formula & symmetry & method & formation energy from the elements [eV per atom] \\
\hline
tetragonal Al5CuRh4 & P4/mmm, No. 123 & GGA-PBEsol & -0.92 \\